Simulation summary

When a pair made of a silicon monovacancy and the hydrogen interstitial in alpha-quartz O₂Si (space group No. 154) (charge 0, spin 1/2, about C1 symmetry, nucleus: O with 2 Si at 1.69 to 1.70 Å, part of the defect, 2.9 Å from the atom with the most spin) is calculated with HSE, the ¹⁷O isotropic hyperfine coupling constant is 0.64 MHz, the axial component of the ¹⁷O hyperfine tensor, (A∥ − A_iso)/2 is -0.34 MHz, the eQV_zz/h at the ¹⁷O nucleus is -7.84 MHz, the asymmetry parameter η is 0.13 and the atomic spin population (Voronoi partitioning) is 0.000 electrons.